## HfN2Pa [P4/mmm], (210) surface
r²SCAN results
electron work function: 2.95 eV

## PSc3 [Pnma], (110) surface
r²SCAN results
electron work function: 3.48 eV

## PZr3 [P4_2/n], (411) surface
r²SCAN results
electron work function: 3.72 eV

## ErIrB4 [Pbam], (211) surface
r²SCAN results
electron work function: 4.26 eV

## Hf3P [Cmcm], (023) surface
r²SCAN results
electron work function: 4.07 eV

## PTi3 [P4_2/n], (001) surface
r²SCAN results
electron work function: 3.87 eV

## NbW9 [P4/mmm], (215) surface
r²SCAN results
electron work function: 4.22 eV

## GaIr6Ta [Fm-3m], (110) surface
r²SCAN results
electron work function: 4.68 eV

## ErIr2Pt [P4/mmm], (111) surface
GGA-PBEsol results
electron work function: 4.31 eV

## C2Ta2Zr [R-3m], (01-15) surface
r²SCAN results
electron work function: 4.08 eV

## TiRhAs [Pnma], (101) surface
r²SCAN results
electron work function: 3.93 eV

## Be2Ni2OsPa [Cmmm], (201) surface, NM calculation
LDA results
electron work function: 4.40 eV

## Cr7S6Se3Zn2 [P-31m], (10-10) surface
r²SCAN results
electron work function: 4.47 eV

## Er2RuIr [P4/mmm], (210) surface
r²SCAN results
electron work function: 3.14 eV

## Er4Ga6Ir7 [Im-3m], (211) surface
r²SCAN results
electron work function: 3.75 eV

## Mg2Pd5P2 [P4/mmm], (001) surface
GGA-PBEsol results
electron work function: 3.66 eV

## Ge2InY2 [P4/mbm], (301) surface
r²SCAN results
electron work function: 3.80 eV

## Be2Ni2RuTm [Cmmm], (021) surface, NM calculation
LDA results
electron work function: 4.40 eV

## CdO [Fm-3m], (100) surface
GGA-PBEsol results
electron work function: 4.86 eV